Simulation summary

In the lab, undoped InSe (γ, R3m) shows a band gap of 1.29 eV. DFT (r2SCAN) predicts that Na substituting for Se (site 2 of 2) in γ-InSe (R3m) (1 in 14) has a calculated largest energy gap near the Fermi level of 0.980 eV and a calculated HOMO-LUMO energy gap ΔE_HL of 0.000 eV.
As measured, undoped ZnTiO3 (R-3) has a band gap of 3.1 eV. LDA+U predicts that an In_{Zn} center in LiNbO3-type zinc metatitanate (R3c, no. 161) (1/8 substitution) has a calculated largest energy gap near the Fermi level of 3.058 eV and a calculated HOMO-LUMO energy gap ΔE_HL of 0.000 eV.